compound	case	theory	remark	isotropic ¹¹⁹Sn hyperfine coupling a [MHz]	axial ¹¹⁹Sn hyperfine coupling b (A∥ = a + 2b) [MHz]
tetragonal rutile tin dioxide	nearest-neighbor N_O–N_O pair, charge -1, spin 1/2, about Cs symmetry, nucleus: Sn with 5 O at 2.05 to 2.08 Å and 1 N at 2.11 Å, 2.11 Å from the atom with the most spin, mean of 2 alike	HSE06 hybrid DFT	the isotropic part lacks core polarization	343	9.88